First-principles data

r²SCAN gives Pb5HgSe6 [C2/m] an atomic volume of 28.6 Å³/atom.

HSE06 predicts that Ca₂Mg₄Zn [R3̄m] has a computed energy gap of 0.00 eV.

HSE12 gives Au₆Bi₂Ge [P3̄m1] a computed energy gap of 0.00 eV.

HSE06 gives the NiPd₃Sb₈(0001) surface [R3̄] (7.4 Å slab) a computed energy gap of 0.00 eV.